DFT results

According to RPBE, the N-terminated rock-salt TaN(111) / fcc Cu(111) junction (listed from the bottom up, matched at 9:13 surface cells, strained by up to 1.2%, each crystal's close-packed rows turned from the last one's by 14°) (remark: the same calculation in r2SCAN missed its lab check; an idealized interface) has a Wad (Cu on TaN) of 0.25 J/m2.

According to PBEsol, the coincidence interface of C54 TiSi2(001) with Ta-terminated WC-type TaN(0001) (matched at 7:19 surface cells, rotated by 4.2°, TaN strained by -1.2% and -1.8%, with a the shortest axis and c the longest) (remark: the same calculation in r2SCAN missed its lab check; an idealized interface) has a work of adhesion (W_adh) of 4.38 J/m2.

According to PBEsol, the coincidence interface of Al-terminated θ-CuAl2(001) with N-terminated WC-type TaN(0001) (matched at 3:15 surface cells, rotated by 15°, TaN strained by 0.1% and -3.7%) (remark: the same calculation in r2SCAN missed its lab check; an idealized interface; the partner is strained, as a thick film wouldn't be; a lower structure may exist; the parted face is only metastable) has a work of adhesion (W_adh) of 4.76 J/m2 and a work of separation, with each side retaining its own interfacial atoms of 5.30 J/m2.

According to RPBE, the CsCl-type RhAl(110) / 7 atomic planes of Ti-terminated rock-salt TiN(111) / CsCl-type RhAl(110) junction (listed from the bottom up, matched at 6:10:6 surface cells, strained by up to 1.7%, each crystal's close-packed rows turned from the last one's by 19° then 19°) (remark: the same calculation in r2SCAN missed its lab check; an idealized interface) has a work of adhesion between the TiN and the upper RhAl of 3.27 J/m2.

According to r2SCAN, the bcc Mo(110) / D022 Al3Ta(112) junction (listed from the bottom up, matched at 12:3 surface cells, strained by up to 1%, close-packed rows parallel) (remark: this method missed its lab check; an idealized interface) has a Wa for Al3Ta over Mo of 4.30 J/m2.

According to r²SCAN+rVV10, Ir(111) under a methylated silica monolayer that faces it with 4 hydroxyl groups per Si8O12 cell (a model of a low-k dielectric) (remark: not checked against measurements; an idealized interface) has a work of adhesion (W_adh) of 0.348 J/m2.

At the PBEsol level, the fcc Cu(111) / bcc W(110) junction (listed from the bottom up, matched at 9:7 surface cells, strained by up to 1.3%, each crystal's close-packed rows turned from the last one's by 7°) (remark: the same calculation in r2SCAN missed its lab check; an idealized interface) shows a Wad (W on Cu) of 4.06 J/m2.

According to RPBE, the fcc Cu(111) / I4/mmm Al4Ca(100) junction (listed from the bottom up, matched at 26:3 surface cells, strained by up to 2%, each crystal's close-packed rows turned from the last one's by 8°) (remark: the same calculation in r2SCAN missed its lab check; an idealized interface) has a Wa for Al4Ca over Cu of 1.70 J/m2.